DFT results

HSE06+D3(BJ)//r²SCAN+rVV10 predicts that Cu4 supported on Si(100)-2×1 saturated with OH and H (one of each per dimer, all OH on the same side of the row) (unreacted with the surface) (remark: the same calculation in r2SCAN+rVV10 missed its lab check; an atom lies within the surface; may include a change of the surface itself; rests on an intact structure that is metastable against reacting with the surface; the flat form isn't level) has an energy of the heaped or upright form less the flat-lying form of -0.05 eV.